DFT results

compound, case, theory, result
gaseous In(NH2)3⁺, "doublet, cation of: triamidoindium", ωB97X-D3(BJ), minimum center–ligand bond length r(In–N) 1.957 Å; longest In(center)–N(ligand) distance 2.301 Å; narrowest N–In–N angle 99 deg; max. bond angle N-In-N 157 deg
gaseous In(NEtMe)3⁻, "doublet, anion of: tris(ethylmethylamido)indium", ωB97X-D3(BJ), minimum center–ligand bond length r(In–N) 2.126 Å; longest In(center)–N(ligand) distance 2.143 Å; narrowest N–In–N angle 104 deg; max. bond angle N-In-N 108 deg
gaseous In(iPr-fmd)2⁻, "singlet, rearranged, anion of: bis(N,N'-diisopropylformamidinato)indium", ωB97X-D3(BJ), distance between the closest pair of indium and nitrogen atoms 2.327 Å